Sr3CaSc2Ag8Ge6 [Fmm2] by r²SCAN => mean distance from Sr to its 12 nearest neighbours 3.365 Å